| Formula | Space group | Case | Theory | Calculated band gap [eV] | expt. |
|---|---|---|---|---|---|
| aluminium | Fm-3m | - | r2SCAN | 0.0 | band gap = 0 eV (a metal, no gap) |
| Ca3AsBr3 | Pm-3m | on the lattice of Ca3AsCl3 | PBE0@PBE | 3.1 | - |
| PbCdS2 | Amm2 | - | PBEsol | 0.0 | - |
| FeSbO4 | Cmmm | -1.2% uniaxial strain along [010] | PBEsol | 0.3 | - |